Computed values

Sr2Y2Cu2SeSTe4 (Amm2); hybrid DFT (HSE06) (remark: doubtful: it includes the strain energy of another functional's geometry); SrYCuSeTe2–SrYCuSTe2 mixing energy (Cmcm endmembers as reference): 0.298 meV atom⁻¹